Calculated properties

| formula | symmetry | case | method | remark | result |
|---|---|---|---|---|---|
| PdAu₃Al | C2/m | neutral vacancy on the palladium sublattice, calculated in a cell of 30 atoms | OFR2 | - | average DOS within approximately ±0.4 eV of the Fermi level 0.316 states/eV per atom |
| Nb₄AlC₃ MAX phase | - | - | r²SCAN+rVV10 | - | average DOS within approximately ±0.4 eV of the Fermi level 0.312 states/eV per atom |
| Sr₂CuAgZn | Cm | - | r²SCAN | - | transverse sound velocity vt of the polycrystalline aggregate 1.674 km/s; θD from the mean sound velocity 188.1 K |
| LiBaP(112̄0) | P6₃/mmc | film thickness 6.7 Å | HSE06 | - | ionization potential 3.35 eV |
| NbAu₄(001) | I4/mmm | film thickness 10.2 Å | r²SCAN | - | average DOS within approximately ±0.2 eV of the Fermi level 0.438 states/eV per atom |
| Cu2GeSSe2 | Imm2 | - | PBEsol | - | min. optical phonon freq. at Γ (imag. as negative) 52.27 cm-1 |
| BiAs₃Se₆ | P2₁/m | - | HSE06 | - | calculated Eg^dir 1.239 eV |
| SrAgCu | - | (112̄0) slab, ca. 11 Å thick, outermost silver exchanged for palladium | HISS | - | calculated band gap 0.00 eV |
| IrSnSe | P21/c | - | PET-MAD-S 1.6 (machine-learned potential) | without LO-TO splitting | top zone-centre optical mode 251 cm-1 |
| BeZn₂Se₂Te(112̄0) | P3m1 | film thickness 9.9 Å | r²SCAN+D3(BJ) | - | electron affinity χ 3.31 eV |
| YTlSeTe | R3m | neutral vacancy on the thallium sublattice, 28-atom supercell, referenced to the pure elements | PET-OMat-S (machine-learned potential) | - | formation energy E_f 0.78 eV |
| UNI | P4/nmm | two-dimensional (2D) nanosheet, 2-layer slab | r²SCAN+D3(BJ) | doubtful | electron work function 4.43 eV |
| Nb₂MoGe₆(001) | C222 | film thickness 20.1 Å | r²SCAN | - | surface energy σ 1.65 J/m2 |
| Ga₃Al₂N₂As₃ | Cm | substitutional mercury impurity at the aluminum site (next to 2 N), 1 in every 8 substituted | PBEsol | doubtful | energy of substitution 2.05 eV |
| Ti3Sn | Pm-3m | Sc substituting for Ti, 1 in 24 | MACE-MPA-0 (machine-learned potential) | - | energy of substitution 0.04 eV |
| Au₃In₃Sn₂ | - | (110) slab, t_film ≈ 10 Å, surface ∥ parent {110}_tet, Ag replacing the outermost In | r²SCAN | - | calculated band gap 0.00 eV |
| Ni₂In₃ | P3̄m1 | substitutional yttrium impurity at the indium site (6-fold site), 16.7% Y doping | TM | - | average DOS within approximately ±0.4 eV of the Fermi level 0.419 states/eV per atom |
| InGa₂P₂Sb(010) | Imm2 | film thickness 8.2 Å | LDA | - | calculated Eg^dir 0.258 eV |
| HfZrS4 | C2/c | sheet, 2 layers | rVV10 | - | electron affinity χ 5.37 eV |
| La2Fe3 | P-3m1 | - | PBEsol | - | a-axis length 4.058 Å; lattice parameter c 7.834 Å; mass density 6.618 g/cm3; mean nearest-neighbour (NN) spacing 2.438 Å; minimum interatomic distance 2.369 Å |
| SrAl₆ | P4/mmm | - | MACE-MPA-0 (machine-learned potential) | - | ΔEf -0.04 eV/atom |
| CoPt2Cu | I4/mmm | - | PBEsol | - | elastic stiffness coefficient c12 206.0 GPa; elastic stiffness coefficient c13 195.2 GPa; elastic stiffness coefficient c33 299.0 GPa; elastic stiffness coefficient c44 120.3 GPa; highest spin magnetic moment among all atomic sites 1.905 μB; Voigt-Reuss-Hill Poisson ratio ν_VRH 0.326 |
| Mg₃IrAu₂(110) | P4/mmm | film thickness 8.8 Å | HSE03 | doubtful | average DOS within approximately ±0.2 eV of the Fermi level 0.346 states/eV per atom |
| CoAu₂AgIn | P3m1 | - | PBEsol | - | transverse sound velocity vt of the polycrystalline aggregate 1.363 km/s; θD from the mean sound velocity 175.8 K |